Calculated properties

When Cs2LiAgBr2Cl2 (Pmm2, orthorhombic) is calculated with M11, the median energy of the optical transitions is 15.92 eV. We ran r2SCAN on a neutral Br vacancy (site 2 of 2) in Rb4AuBr3 (Cmmm) (32-atom cell) and found that its mean outward shift of the defect site's first shell of neighbours is 0.038 Å and its largest shift of a host atom is 0.041 Å. When the (0001) surface of Lu2O3 (R-3c) (9.8 Å film) is calculated with HSE03 (remark: doubtful: it includes the strain energy of another functional's geometry), the surface energy is 1.64 J/m². We ran r2SCAN on a rubidium atom occupying a barium lattice site in BaSb2P (C2/m, monoclinic) (1 in every 8 substituted) and found that its lattice constant a is 12.44 Å, its lattice constant b is 8.598 Å, its lattice constant c is 5.385 Å, its mean distance from the doped site to its 7 nearest neighbours is 3.653 Å and its change in volume per atom is 0.745 %. We ran r2SCAN+SOC on a neutral zinc antisite on the titanium site (site 1 of 2) in Ti4Pd5Zn (P4/mmm, tetragonal) (40-atom supercell, elemental reference states) (remark: doubtful: it includes the strain energy of another functional's geometry) and found that its formation energy is -0.18 eV. When an antimony atom occupying a tellurium lattice site (next to 3 Hg and 1 Zn) in Hg2Zn2S3Te (Pm, monoclinic) (1 in every 4 substituted) is calculated with PBEsol, the calculated gap between filled and empty levels is 0.000 eV. We ran DD-r2SCANH on a tellurium atom occupying a sulfur lattice site (site 2 of 2) in YPS (Pnma, orthorhombic) (1 in every 16 substituted) and found that its calculated widest gap near the Fermi level is 0.878 eV and its calculated gap between filled and empty levels is 0.878 eV. When Zr3US4Se4 (Pm, monoclinic) is calculated with r2SCAN, the net magnetic moment is 0.17 μB per atom. When the Pd3Ge4 (11-20) surface (R-3m, rhombohedral) (t_film = 7.9 Å) is calculated with PBEsol, the surface energy is 1.06 J/m². We ran AM05 on Nb3V2N5 (Cm, monoclinic) (remark: doubtful: it includes the strain energy of another functional's geometry) and found that its formation energy is -1.22 eV per atom. When the IrPt3 (100) surface (P4/nmm, tetragonal) (t_film = 6.9 Å) is calculated with HSEsol (remark: doubtful: it includes the strain energy of another functional's geometry), the surface energy is 2.54 J/m². When TaNb2Ru3GeSi2 (Amm2) is calculated with r2SCAN (remark: doubtful: the cell and its end members may not have kept one structure), the energy of mixing from Ta3Ru3GeSi2 and Nb3Ru3GeSi2 in the P-62m structure is -0.846 meV/atom. When the RhAgTe4 (100) surface (P2/m, monoclinic) (t_film = 20.5 Å) is calculated with r2SCAN, the work function is 5.16 eV. When a neutral Zn-on-Sc antisite (next to 1 Ni, 6 Sc and 7 Zn) in Sc6NiZn5 (Cmmm) (36-atom cell, from the pure elements) is calculated with r2SCAN+rVV10 (remark: doubtful: it includes the strain energy of another functional's geometry), the formation energy is 0.88 eV. We ran PBEsol on YCoGe2 (Cmcm, orthorhombic) and found that its volume is 17.2 Å³ per atom. As measured, bulk TaSe2 (phase not stated) has a band gap of 0 eV (a metal, no gap). When a two-dimensional crystal of tantalum diselenide (TaSe2) (R-3m, rhombohedral) (1 layer thick) is calculated with HSE06+D3(BJ), the calculated band gap is 0.00 eV.